Computed values

- aqueous [B(HO2)(OH)3]⁻, tetrahedral, singlet, ligand bound by 1 O, protonated at O; ligand, in any protonation state: peroxide: B3LYP-D4/C-PCM with 12 explicit outer waters mean coordination bond length ⟨B–O_lig⟩ 1.531 Å, mean B–O(hydroxo) distance 1.462 Å, number of H-bonds donated to outer-shell waters 3, count of accepted hydrogen bonds from outer-sphere water 6
- [B(H₃SiO₄)(OH)₂] in water, trigonal planar, singlet, ligand bound by 1 O, protonated at O ×3; ligand, in any protonation state: silicate: B3LYP-D4/C-PCM with 12 explicit outer waters mean coordination bond length ⟨B–O_lig⟩ 1.375 Å, mean B–O(hydroxo) distance 1.369 Å, number of H-bonds donated to outer-shell waters 5, count of accepted hydrogen bonds from outer-sphere water 5